amorphous InGaZnO4, Zn atom (bonded to 4 O; 2.97 Å from the defect) at interstitial H (charge +1; as a hydroxyl; nearest metals Ga at 2.4 Å, In at 2.6 Å, Ga at 2.8 Å, Ga at 2.9 Å and Zn at 3.0 Å)
functional: r²SCAN
remark: such values missed their lab check; a learned potential made the glass; includes a lasting rearrangement of the glass
⁶⁷Zn quadrupolar coupling constant C_Q: -26.2 MHz
asymmetry parameter η of the electric field gradient tensor: 0.61

Be-doped m-HfO2 (P21/c), 6.25 cat% Be, with 3.12% compensating O vacancies, zero stress, one Hf30Be2O62 special quasirandom structure (SQS)
functional: DFT-LDA
remark: not checked against measurements
relative energy with respect to the ferroelectric Pca2_1 phase: -54.6 meV per formula unit

SiH2(NEt2)2 adsorbed on Si(110), with one H on each top Si atom, coverage 0.60 per nm², intact
functional: ωB97M-V//r²SCAN+rVV10
remark: not checked against measurements
adsorption energy, defined as E(adsorbate/surface) − E(surface) − E(free adsorbate): -0.70 eV

substitutional Ti at the Ni site 2.1 Å below the Al/Ni-terminated NiAl(110) surface
functional: RPBE on rescaled rev-vdW-DF2 geometries
remark: the same calculation in rev-vdW-DF2 missed its lab check on pure metals
Ti-on-Ni substitutional formation energy E_form with chemical potentials from the elemental solids (Ni ferromagnetic): 1.38 eV
energy of segregation from the corresponding site 4.2 Å deep to this site (negative if favorable): -0.16 eV

OH- and NH-terminated β-Si3N4(0001) (6.0 OH/nm², 6.0 NH/nm²), reaction O-H* + hexyne → O-(hexyne·H)* (hexyne = 3-hexyne), 1.50 nm² supercell
functional: HSE06-D3(BJ)//r²SCAN+rVV10
remark: r2SCAN+rVV10 missed its lab check on barriers; the slab has a lower form
activation barrier from the adsorbed state: 1.99 eV
ΔE‡ relative to the separated reactants: 1.32 eV

one Co atom on free-standing graphene with a divacancy whose 4 rim atoms each carry one H
functional: RPBE on r²SCAN+rVV10 geometries
remark: not checked against measurements; a trap on the path costs more to leave; assumes that the spin changes freely
activation energy for penetration of the sheet from the site where it lands: 0.56 eV

Ru(10-15) bearing a Cp adlayer, surface cell area 1.69 nm²
functional: optB88-vdW//rev-vdW-DF2
remark: not checked against measurements; a forced packing, past saturation
integral formation energy per adsorbate at 4.7 nm⁻², CH4(g)/H2(g) references: 4.89 eV

gas-phase reaction Hf(NMe2)2(OiPr)2 → Hf(NMe2)(OiPr)2 + NMe2
functional: PBE0-D3(BJ)
Hf-N internuclear distance to the outgoing ligand in the undissociated reactant: 2.037 angstrom
summed Wiberg-Mayer bond order to the departing ligand: 0.92
relaxed stretching force constant of the bond being broken: 304 N/m
sum of Bader atomic charges over the leaving ligand in the reactant: -0.61 e
electronic bond dissociation energy without fragment relaxation: 399 kJ/mol

N impurity at the Σ9 (221)[1-10] symmetric tilt grain boundary in face-centered cubic Rh, preferred segregation site, areal solute density 1/0.87 nm⁻²
functional: r²SCAN
distance from the N solute to the nearest Rh atom: 1.99 angstrom
QTAIM charge of the N solute: -0.84 e
N solute Voronoi volume: 10.3 Å^3

amorphous oxide with a metal composition of In:Ga:Zn = 2:1:1, O atom (of a hydroxyl; neighbours Zn at 1.97 Å (which has 4 O), Zn at 2.02 Å (4 O), In at 2.24 Å (6 O); H at 1.006 Å; 1.01 Å from the defect) at interstitial H (charge +1; as a hydroxyl; nearest metals Zn at 2.2 Å, Ga at 2.4 Å, Zn at 2.4 Å, In at 2.6 Å and In at 2.8 Å), 1 eV broadening applied, energy calibrant: measured ZnO peak
functional: LAK with a full core hole on r²SCAN geometries
remark: not checked against measurements; a learned potential made the glass
O K-edge XANES peak cross-section (only peak): 1.61 Mb

gaseous Pd(OH)2, name: dihydroxopalladium
functional: binary-encounter-Bethe (BEB) theory on Hartree-Fock orbitals with an ωB97M-V threshold
remark: not checked against measurements; its ionization threshold is unsure; Hartree-Fock's electronic state may differ from DFT's
total cross section for ionization by electron impact at 10 eV: 0.00254 Å²
total cross section for ionization by electron impact at 12 eV: 0.106 Å²
total cross section for ionization by electron impact at 15 eV: 0.684 Å²
total cross section for ionization by electron impact at 20 eV: 2.20 Å²
total cross section for ionization by electron impact at 30 eV: 4.72 Å²
total cross section for ionization by electron impact at 50 eV: 7.11 Å²

SiH3N(C(CH3)(NCH3))(CH3) on a (111)-oriented Cu surface
functional: rev-vdW-DF2
remark: this method missed its lab check on binding energies; some starts fell apart, so it may be short-lived
adsorption free energy in the harmonic approximation at 200 °C and 10 Pa: 0.58 eV
adsorption free energy in the harmonic approximation at 300 °C and 10 Pa: 0.89 eV
adsorption free energy in the harmonic approximation at 400 °C and 10 Pa: 1.20 eV

tetragonal (P42/nmc) ZrO2 with Ga on 12.5% of the cation sites and Nb on 12.5% of the cation sites, stress-free, one quasi-random Zr24Ga4Nb4O64 cell
functional: r²SCAN
remark: not checked against measurements; the tetragonal cell is distorted, and is tetragonal only on average
calculated bandgap (counting any defect levels): 3.58 eV

alpha-quartz SiO2 [P3221], interstitial Fe, net spin 3 μB at charge -1 and 2 μB at charge -2, in a metastable form at charge -1
functional: HSE
E(1-/2-) - E_VBM: 6.59 eV
E_CBM - E(1-/2-): 1.24 eV

TiN(100) (clean surface), reaction Ru(EtCp)(dmpd) → Ru(dmpd)* + EtCp* (Ru(EtCp)(dmpd) = (2,4-dimethylpentadienyl)(ethylcyclopentadienyl)ruthenium) at a full inhibitor layer of butylphosphonic acid (bound by BuPO3H2 → PC4H10O3* + ½ H2; 5.6 per nm²), 1.78 nm² slab cell, gas phase at 10 Pa
functional: transition-state theory on rev-vdW-DF2//r²SCAN+rVV10
remark: not checked against measurements; a surface atom is drawn up, over an unknown barrier; from a constrained structure, not a true saddle; its electronic state is in doubt; with estimated vibrations
log k (base 10, k in s⁻¹) for the surface reaction from the adsorbed state at 250 °C: -95.1

gallium(III) arsenide, aluminum in an interstitial position (Al(i))
functional: r²SCAN with HSE06 band edges
remark: a charge may not be stable; a lower state may be missing
highest thermodynamically stable charge state: 3 e

amorphous oxide with a metal composition of In:Ga:Zn = 4:2:3, In atom (bonded to 6 O; 3.68 Å from the defect) at interstitial H (charge -1; as a hydroxyl; nearest metals Zn at 2.4 Å, In at 2.6 Å, In at 2.6 Å, In at 3.0 Å and In at 3.0 Å)
functional: HSE06 on r²SCAN geometries
remark: such values missed their lab check, which had only other elements; a learned potential made the glass; it may ionize in a larger cell; metals trap two of the electrons, and in HSE06 such forms are almost never as stable as charge +1; includes a lasting rearrangement of the glass; the sign means little, as η is near 1
¹¹⁵In NQCC (C_Q): -235 MHz

the La vacancy on La-terminated C15 Al2La(331), ideal cut, lowest-energy termination
functional: RPBE
remark: the same calculation in r2SCAN missed its lab check on pure metals' adatoms; this ideal face wouldn't be stable in equilibrium
migration barrier along [-110]: 1.64 eV
ΔE_f + ΔE_m for diffusive transport along [-110], stoichiometric crystal at 300 °C: 2.60 eV

gas-phase dissociation Hf(SiMe3)Cl3 → HfCl3 + SiMe3
functional: r²SCAN-D4//ωB97X-D3(BJ)
remark: not checked against measurements
bond dissociation energy at 0 K: 2.53 eV

the gas-phase reaction SiH3(iBu) → SiH3 + iBu
functional: r²SCAN-D4//PBE0-D3(BJ)
bond dissociation enthalpy, ΔH_298: 323.3 kJ/mol

gallium(III) phosphide, hydrogen in an interstitial position (H(i)), ground-state configuration in each charge state
functional: HSE
remark: not checked against measurements
ΔE_form at ε_vol = -1.5% (hydrostatic), q = -1, E_F at VBM: 18 meV
ΔE_form at ε_vol = +1.5% (hydrostatic), q = -1, E_F at VBM: -21 meV
change in defect formation energy at -2% biaxial strain in the (001) plane, most favorable orientation, charge state -1, Fermi level at the VBM: -53 meV
change in defect formation energy at +2% biaxial strain in the (001) plane, most favorable orientation, charge state -1, Fermi level at the VBM: -167 meV
change in defect formation energy at -1% strain under uniaxial stress along [110] for charge state -1, most favorable orientation, Fermi level at the VBM: -62 meV
change in defect formation energy at +1% strain under uniaxial stress along [110] for charge state -1, most favorable orientation, Fermi level at the VBM: -49 meV

amorphous oxide with a metal composition of In:Ga:Zn = 1:1:2, 18 In atoms, sample 3, generated by quenching, no defect introduced
functional: r²SCAN with semicore states
remark: such values missed their lab check, which had only other elements; a learned potential made the glass
average absolute nuclear quadrupole coupling constant C_Q of ¹¹⁵In across all sites: 223 MHz
mean abs(C_Q) of ¹¹⁵In (11 sites, In–O CN = 5): 238 MHz
mean abs(C_Q) of ¹¹⁵In (6 sites, In–O CN = 6): 206 MHz

the reaction CH3N(CH)CH2CN(CH2)CH3* → CH3N(CH)CH2CN(CH)CH3* + H* on Co(0001)
functional: r²SCAN+rVV10//rev-vdW-DF2
remark: the same calculation in rev-vdW-DF2 missed its lab check; its magnetic state may differ from rev-vdW-DF2's; the program warned about an electronic state
activation energy (E_a) relative to the adsorbed reactant state: 0.74 eV

titanium disilicide [Fddd, #70], vacancy-mediated iron diffusion, substitutional on the Ti site, paired with V_Ti, lattice parameters a < b < c
functional: PBEsol on r²SCAN geometries
m_Fe, lowest-energy state: 0.0 Bohr magnetons

N impurity at the Σ9 (114)[1-10] symmetric tilt grain boundary in face-centered cubic Ir, areal solute density 1/1.25 nm⁻²
functional: RPBE
remark: only its sign in r2SCAN was checked against measurements; the parted cell's thin grains changed as it relaxed
Rice-Wang change in work of separation per solute atom, solute at its most stable site on either fracture surface (negative if embrittling): -1.93 eV

monoclinic P21/c ZrO2 co-doped with Gd (12.5%) and Ta (12.5%) on the cation sublattice, zero stress, one Zr24Gd4Ta4O64 special quasirandom structure (SQS)
functional: r²SCAN
remark: not checked against measurements
relative energy with respect to the ferroelectric Pca2_1 phase: -26.2 meV per formula unit

V_O defect in the interface region of a-SiO2 on a-InGaZnO4, interface model 2, 1.3 Å into the amorphous InGaZnO4 from interface 2, total charge +1, reaction: H in the O vacancy → the vacancy + H on a nearby anion
functional: r²SCAN + harmonic transition-state theory
remark: one path at one site in one model; only H's modes are counted, with one too many at the saddle; no tunnelling; not checked against measurements
hydrogen-to-deuterium isotope effect on the forward reaction rate at 125 °C: 0.4
hydrogen-to-deuterium isotope effect on the forward reaction rate at 400 °C: 0.6

otherwise clean InP(001)-2×4 with mixed dimers, reaction C2H5* → H* + C2H4(g) (β-hydride elimination; the group's β H atom goes to a surface P atom that is bonded to its site) at the two atoms of one dimer (In-C2H5 and bare P), 2.77 nm² cell
functional: rev-vdW-DF2//r²SCAN+rVV10
remark: not checked against measurements
barrier height: 1.07 eV
energy barrier of the reverse surface reaction, from adsorbed products: 0.37 eV

amorphous oxide with a metal composition of In:Ga:Zn = 4:1:1, In atom (with a share of the trapped electrons; neighbours O at 2.08, 2.10 and 2.15 Å; nearest metal In at 2.86 Å; 1.48 Å from the defect) at an O vacancy (charge 0; the missing O was bonded to 3 In; nearest metals In at 1.5 Å, In at 1.9 Å, In at 2.9 Å, In at 3.5 Å and In at 3.7 Å)
functional: LAK on r²SCAN geometries
remark: such values missed their lab check, which had only other elements; a learned potential made the glass; the structure isn't a minimum in HSE06
¹¹⁵In NQCC (C_Q): 163 MHz
asymmetry parameter η of the electric field gradient tensor: 0.37

reaction Mo((CH3)3CN)2(N(CH3)2)2* → Mo(CH3C(CH2)(CH3)N)((CH3)3CN)(N(CH3)2)2* + H* on Si-terminated hexagonal MoSi2(10-11)
functional: harmonic transition-state theory on RPBE//rev-vdW-DF2
remark: a lower path, on which other bonds change too, may exist
lg(k_rev/s⁻¹) at 300 °C, site-normalised, unit coverages: -3.9
log10 of the reaction probability per incident gas molecule at 300 °C: -37.6

amorphous HfO2 surface with an OH density of 6.7 nm⁻², reaction O-H* + Hf(OtBu)4 → O-Hf(OtBu)3* + tBuOH (Hf(OtBu)4 = tetrakis(tert-butoxo)hafnium) at a full inhibitor layer of bis(dimethylamino)dimethylsilane (bound by SiMe2(NMe2)2 + H* → SiC4H12N* + C2H7N; 1.7 per nm²), 1.19 nm² supercell
functional: HSE06-D3(BJ)//r²SCAN+rVV10
remark: not checked against measurements; a higher saddle may lie on the way; a surface atom is drawn up, over an unknown barrier; an unconfirmed saddle; crowded by its periodic images; one patch of a glass that a learned potential made
activation barrier from the adsorbed state: 1.74 eV

the reaction MoOCl4* → MoOCl3* + Cl* on Mo(110) precovered with 7.1 CH3 per nm², 1.12 nm² cell
functional: harmonic transition-state theory on RPBE//rev-vdW-DF2
remark: the layer rearranges into a higher form than its reference, and a lower one may exist; the barrier may be too high, as the path starts above the reactants' lowest state; may be too fast, as any rise to the separated fragments isn't counted
base-10 logarithm of the forward reaction rate constant in s⁻¹ at 200 °C: 2.9
base-10 logarithm of the forward reaction rate constant in s⁻¹ at 300 °C: 4.6
base-10 logarithm of the forward reaction rate constant in s⁻¹ at 400 °C: 5.9